First-principles data

## Bi3Hf on amorphous ZrO2
DFT (r2SCAN) results
remark: a learned potential made the glass
work function of the parted electrode: 3.82 eV
unrelaxed work of separation: 1.16 J/m²

## AlSc on amorphous HfO2
DFT (r2SCAN) results
remark: a learned potential made the glass
work function of the parted electrode: 3.11 eV
unrelaxed work of separation: 3.40 J/m²

## a-HfSiO4 covered by PtRe
DFT (r2SCAN) results
remark: a learned potential made the glass
work function of the parted electrode: 4.92 eV
unrelaxed work of separation: 0.851 J/m²

## HfIr on amorphous HfO2
DFT (r2SCAN) results
remark: a learned potential made the glass
work function of the parted electrode: 3.65 eV
unrelaxed work of separation: 3.87 J/m²

## a-HfO2 covered by Ir3W
DFT (r2SCAN) results
remark: a learned potential made the glass
work function of the parted electrode: 4.87 eV
unrelaxed work of separation: 2.14 J/m²

## a-HfO2 covered by Hf3Rh
DFT (r2SCAN) results
remark: a learned potential made the glass
work function of the parted electrode: 3.56 eV
unrelaxed work of separation: 3.80 J/m²

## a-HfO2 covered by Ba3Sr
DFT (r2SCAN) results
remark: a learned potential made the glass
work function of the parted electrode: 2.40 eV

## a-Al2O3 covered by HfY
DFT (r2SCAN) results
remark: a learned potential made the glass
work function of the parted electrode: 2.89 eV
unrelaxed work of separation: 3.64 J/m²

## a-Al2O3 covered by Sr3Ta
DFT (r2SCAN) results
remark: a learned potential made the glass
work function of the parted electrode: 2.55 eV

## a-Al2O3 covered by TcTi
DFT (r2SCAN) results
remark: a learned potential made the glass
work function of the parted electrode: 3.71 eV
unrelaxed work of separation: 3.18 J/m²

## Be3Si on amorphous HfO2
DFT (r2SCAN) results
remark: a learned potential made the glass
work function of the parted electrode: 4.10 eV
unrelaxed work of separation: 3.14 J/m²

## a-HfO2 covered by Au3Ru
DFT (r2SCAN) results
remark: a learned potential made the glass
work function of the parted electrode: 5.02 eV
unrelaxed work of separation: 0.552 J/m²